wurtzite aluminum nitride (space group P6₃mc, no. 186), substitutional B on the Al site, charge 0, atom: N with 4 Al at 1.87 to 1.88 Å, 3.1 Å from the defect by HSE06 ΔSCF on r2SCAN geometries (remark: such values missed their lab check) => ΔE_B(N 1s) relative to the perfect crystal -0.14 eV
Si₃N₄ on polar Al₀.₂₅Ga₀.₇₅N surfaces, N atom (bonded to 3 Si at 1.61 to 1.72 Å; 3.4 Å from the defect's centre; 5.6 Å into the amorphous Si3N4 from the interface at the N face (000-1) of Al0.25Ga0.75N) at an N vacancy (charge -1; 3.4 Å into the amorphous Si3N4 from the interface at the metal face (0001) of Al0.25Ga0.75N) in a stack by PBEsol ΔSCF on HSE06 geometries (remark: atoms' shifts narrowly missed their lab check; one small model of the interface; includes this model's interface dipole) => N 1s core-level shift relative to the mean binding energy inside defect-free Al₀.₂₅Ga₀.₇₅N -0.44 eV, N 1s initial-state shift with respect to the average binding energy in the interior of the Al₀.₂₅Ga₀.₇₅N without the defect -1.39 eV, screening contribution to the N 1s core-level shift, referenced to the average inside the Al₀.₂₅Ga₀.₇₅N without the defect 0.95 eV